{"formula": "O-covered Ir(111) at a coverage of 3.9 O atoms/nm², starting from the clean surface", "case": "removal of one surface atom as IrO3(g), 0.76 nm² supercell", "xc": "r2SCAN+rVV10", "remark": "not checked against measurements; an upper bound", "removal energy (at the easiest site found, with any ligands taken from the surface) [eV]": 7.36}
{"formula": "Si(111) with a full OH monolayer on the surface Si atoms, after 7.8 nm⁻² of the OH have been replaced by F", "case": "removal of one surface atom as SiF2(g), 1.15 nm² supercell", "xc": "HSE06//r2SCAN+rVV10", "remark": "not checked against measurements; an upper bound", "removal energy (at the easiest site found, with any ligands taken from the surface) [eV]": 5.09}
{"formula": "4H-SiC(000-1), with one H on each top C atom, after adsorbing 8.1 H per nm²", "case": "removal of one surface atom as CH4(g), 0.98 nm² cell", "xc": "r2SCAN+rVV10", "remark": "not checked against measurements; a rebuilt layer, which a real surface needn't reach; an upper bound; on the hexagonally stacked one of this polytype's two terraces", "removal energy (at the easiest site found, with any ligands taken from the surface) [eV]": 1.10}
{"formula": "bare In0.5Ga0.5As(110) following chlorine adsorption, 8.2 × 10¹⁴ cm⁻² Cl added", "case": "removal of one surface atom as GaCl3(g), 1.46 nm² supercell", "xc": "r2SCAN+rVV10", "remark": "not checked against measurements; a rebuilt layer, which a real surface needn't reach; an upper bound; the alloy is an ordered stand-in", "removal energy (at the easiest site found, with any ligands taken from the surface) [eV]": 2.29}
{"formula": "rearranged bare C54-TiSi2(001) carrying 15.3 adsorbed F per nm²", "case": "removal of one surface atom as TiF4(g), 1.57 nm² supercell", "xc": "rev-vdW-DF2//r2SCAN+rVV10", "remark": "not checked against measurements; a rebuilt layer, which a real surface needn't reach; an upper bound", "removal energy (at the easiest site found, with any ligands taken from the surface) [eV]": 3.50}
{"formula": "GaN (0001) slab carrying 0.75 F per top Ga plus 7.6 adsorbed HF per nm²", "case": "removal of one surface atom as GaF3(g), 1.05 nm² supercell", "xc": "r2SCAN+rVV10", "remark": "not checked against measurements; a rebuilt layer, which a real surface needn't reach; an upper bound; the polar slab has an unscreened field", "removal energy (at the easiest site found, with any ligands taken from the surface) [eV]": 2.75}
{"formula": "Ge(111), with one H on each top Ge atom, after adsorbing 3.2 HCl per nm²", "case": "removal of one surface atom as GeCl4(g), 1.25 nm² cell", "xc": "r2SCAN+rVV10", "remark": "not checked against measurements; a rebuilt layer, which a real surface needn't reach; an upper bound", "removal energy (at the easiest site found, with any ligands taken from the surface) [eV]": 3.14}
{"formula": "H-covered Ru(10-10) at a coverage of 26.2 H atoms/nm², starting from the clean surface", "case": "removal of one surface atom as RuH2(g), 0.92 nm² supercell", "xc": "RPBE//r2SCAN+rVV10", "remark": "not checked against measurements; an upper bound; its electronic state is in doubt; r2SCAN+rVV10's magnetism here may be an artefact", "removal energy (at the easiest site found, with any ligands taken from the surface) [eV]": 5.19}